r2SCAN+rVV10 with HSE06 band edges gives the YTaO$_{4}$(001)/Bi$_{2}$O$_{3}$(010) heterojunction (remark: this method missed its lab check) a conduction offset (film less substrate) of 1.46 eV.

r2SCAN+rVV10 with HSE06 band edges predicts that the Bi$_{12}$GeO$_{20}$(110)/AlInAs$_{2}$(112) [zincblende (110)] heterojunction has a conduction offset (film less substrate) of -0.36 eV.

r2SCAN+rVV10 with HSE06 band edges predicts that the CaH$_{2}$(001)/AlInAs$_{2}$(001) [zincblende (100)] heterojunction (remark: this method missed its lab check) has a conduction offset (film less substrate) of 0.60 eV.

r2SCAN+rVV10 with HSE06 band edges predicts that the Cs$_{2}$P$_{3}$(001)/Bi$_{2}$Se$_{3}$O$_{10}$(110) heterojunction (remark: this method missed its lab check) has a conduction offset (film less substrate) of -0.11 eV.

r2SCAN+rVV10 with HSE06 band edges gives the Ge$_{4}$As$_{2}$Te$_{7}$(0001)/YScO$_{3}$(110) heterojunction (remark: this method missed its lab check) a conduction offset (film less substrate) of -4.25 eV.

r2SCAN+rVV10 with HSE06 band edges predicts that the BiAlO$_{3}$(11$\bar{2}$0)/GaSb(110) heterojunction has a conduction offset (film less substrate) of -0.10 eV.

r2SCAN+rVV10 with HSE06 band edges gives the Ca$_{3}$Ti$_{2}$O$_{7}$(100)/AlGaAs$_{2}$(001) [zincblende (100)] heterojunction (remark: this method missed its lab check) a conduction offset (film less substrate) of -0.96 eV.

r2SCAN+rVV10 with HSE06 band edges gives the RbN$_{3}$(112)/Bi$_{2}$O$_{2}$Se(103) heterojunction (remark: this method missed its lab check) a conduction offset (film less substrate) of 3.75 eV.

r2SCAN+rVV10 with HSE06 band edges gives the cubic SrZrO$_{3}$(100)/PbTe(100) heterojunction (remark: this method missed its lab check) a conduction offset (film less substrate) of 2.49 eV.

r2SCAN+rVV10 with dielectric-dependent hybrid r2SCAN band edges gives the AgInS$_{2}$(101)/ZnGeAs$_{2}$(101) heterojunction, fit 2 (remark: this method missed its lab check) a conduction offset (film less substrate) of 0.06 eV.

r2SCAN+rVV10 with HSE06 band edges predicts that the cubic PbTiO$_{3}$(100)/PbS(100) heterojunction has a conduction offset (film less substrate) of 0.71 eV.

r2SCAN+rVV10 with HSE06 band edges gives the PbBrF(001)/Cu$_{2}$O(110) heterojunction (remark: this method missed its lab check) a conduction offset (film less substrate) of -1.60 eV.

r2SCAN+rVV10 with HSE06 band edges predicts that the TlAgTe(101)/PbSe(100) heterojunction has a conduction offset (film less substrate) of 0.67 eV.

r2SCAN+rVV10 with HSE06 band edges gives the Ge(110)/GaP(110) heterojunction (remark: this method missed its lab check) a conduction offset (film less substrate) of -0.38 eV. When the interface of Ge with GaP is measured, the conduction band offset is 0.77 eV (in size, (110) face, amorphous Ge on GaP(110), photoemission).

r2SCAN+rVV10 with HSE06 band edges predicts that the hexagonal CuAlO$_{2}$(10$\bar{1}$0)/PbSe(111) heterojunction (remark: this method missed its lab check) has a conduction offset (film less substrate) of 1.44 eV.

r2SCAN+rVV10 with HSE06 band edges gives F-43m SiC(110) on I-43d Bi4Si3O12(110) (remark: this method missed its lab check) a conduction offset (film less substrate) of -0.73 eV.

r2SCAN+rVV10 with HSE06 band edges gives I-43d Bi4Ge3O12(110) on R-3c LaAlO3(11-20) (remark: this method missed its lab check) a conduction offset (film less substrate) of -1.73 eV.

r2SCAN+rVV10 with HSE06 band edges predicts that the NaYS$_{2}$(10$\bar{1}$1)/Bi$_{2}$O$_{2}$Se(101) heterojunction has a conduction offset (film less substrate) of 1.27 eV.

r2SCAN+rVV10 with HSE06 band edges predicts that I4/mmm Bi2O2Se(112) on F-43m BN(110) has a conduction offset (film less substrate) of -2.19 eV.

r2SCAN+rVV10 with HSE06 band edges gives the Mg$_{3}$Sb$_{2}$(10$\bar{1}$1)/BiF$_{3}$(101) heterojunction (remark: this method missed its lab check) a conduction offset (film less substrate) of 0.44 eV.

r2SCAN+rVV10 with HSE06 band edges gives the tetragonal GeO$_{2}$(100)/PbS(100) heterojunction (remark: this method missed its lab check) a conduction offset (film less substrate) of -0.25 eV.

r2SCAN+rVV10 with HSE06 band edges predicts that the Ga$_{2}$Te$_{5}$(100)/Bi$_{2}$O$_{2}$S(021) heterojunction has a conduction offset (film less substrate) of -0.36 eV.

r2SCAN+rVV10 with HSE06 band edges predicts that the PbSe(110)/CuNbO$_{3}$(110) heterojunction (remark: this method missed its lab check) has a conduction offset (film less substrate) of -0.92 eV.

r2SCAN+rVV10 with HSE06 band edges predicts that the TlInSe$_{2}$(100)/YTaO$_{4}$(010) heterojunction has a conduction offset (film less substrate) of -1.63 eV.